Simulation summary

crystal, symmetry, functional, remark, formation energy referenced to the P3m1 phases of Zn2Hg2SeTe3 and Zn2Hg2STe3 [meV per atom]
Zn4Hg4SeSTe6, Cm, HSE06, doubtful: it includes the strain energy of another functional's geometry, -0.224